ScHfNi2Pb2 (space group P-4m2)
functional: DFT (r2SCAN)
magnetic moment: 0.00 Bohr magnetons per atom

K2VO2(PO4) (space group Cc)
functional: DFT (r2SCAN)
magnetic moment: 0.00 Bohr magnetons per atom

LiSr4B3N6 (space group Im-3m)
functional: DFT (r2SCAN)
magnetic moment: 0.00 Bohr magnetons per atom

Zr2CoAg2 (space group I4/mmm)
functional: DFT (r2SCAN)
magnetic moment: 0.00 Bohr magnetons per atom

YInSe2 (space group R-3m)
functional: DFT (r2SCAN)
magnetic moment: 0.00 Bohr magnetons per atom

ThTlPb4 (space group P4/mmm)
functional: r²SCAN+rVV10
magnetic moment: 0.00 Bohr magnetons per atom

2H delafossite AuAlO2
functional: DFT (r2SCAN)
magnetic moment: 0.00 Bohr magnetons per atom

cubic Laves phase LaOs2
functional: DFT (r2SCAN)
magnetic moment: 0.00 Bohr magnetons per atom

LaOs2C2 (space group Fddd)
functional: DFT (r2SCAN)
magnetic moment: 0.00 Bohr magnetons per atom

CaIr2Ge2 (space group I4/mmm)
functional: r²SCAN+rVV10
magnetic moment: 0.00 Bohr magnetons per atom

MgW2S7 (space group C2)
functional: r²SCAN+rVV10
magnetic moment: 0.00 Bohr magnetons per atom

YAuTe2 (space group R-3m)
functional: r²SCAN+rVV10
magnetic moment: 0.00 Bohr magnetons per atom

Tl2AlSe2Br (space group Cmme)
functional: HSE06+D3
magnetic moment: 0.00 Bohr magnetons per atom

Os3IrB4 (space group Fmm2)
functional: DFT (PBEsol)
magnetic moment: 0.00 Bohr magnetons per atom

LuNiGa4 (space group Cmcm)
functional: DFT (r2SCAN)
magnetic moment: 0.00 Bohr magnetons per atom

Ti4Cd5N3 (space group P-3m1)
functional: DFT (r2SCAN)
magnetic moment: 0.00 Bohr magnetons per atom

TlAl4As3S2 (space group I41md)
functional: r²SCAN+rVV10
magnetic moment: 0.00 Bohr magnetons per atom

MoSeBr (space group F-43m)
functional: HSE06+D3
magnetic moment: 0.00 Bohr magnetons per atom

β-ZrNCl
functional: HSE06+D3
magnetic moment: 0.00 Bohr magnetons per atom

trirutile-type Li2TiF6
functional: DFT (r2SCAN)
magnetic moment: 0.00 Bohr magnetons per atom

Ho2Pt (space group Pnma)
functional: DFT (r2SCAN)
remark: 4f moments left out
magnetic moment: 0.00 Bohr magnetons per atom

ThRhGe3 (space group I4mm)
functional: r²SCAN+rVV10
magnetic moment: 0.00 Bohr magnetons per atom

SrHgSnS4 (space group I-4)
functional: DFT (r2SCAN)
magnetic moment: 0.00 Bohr magnetons per atom

CaWO4 (space group I41/a)
functional: DFT (PBE)
magnetic moment: 0.00 Bohr magnetons per atom

LuPt2Si2 (space group I4/mmm)
functional: r²SCAN+rVV10
magnetic moment: 0.00 Bohr magnetons per atom

Th2Sn (space group I4/mcm)
functional: DFT (PBE)
magnetic moment: 0.00 Bohr magnetons per atom

TlGeCl7 (space group P-3)
functional: vdW-DF-cx
magnetic moment: 0.00 Bohr magnetons per atom

B3 AlAs
functional: r²SCAN+rVV10
magnetic moment: 0.00 Bohr magnetons per atom

B2 TiZn (space group Pm-3m)
functional: r²SCAN+rVV10
magnetic moment: 0.00 Bohr magnetons per atom

Rb2PtH6 (space group Fm-3m)
functional: DFT (r2SCAN)
magnetic moment: 0.00 Bohr magnetons per atom

Sn2TeO7 (space group P21212)
functional: r²SCAN+rVV10
magnetic moment: 0.00 Bohr magnetons per atom

La2NiI (space group Pnma)
functional: r²SCAN+rVV10
magnetic moment: 0.10 Bohr magnetons per atom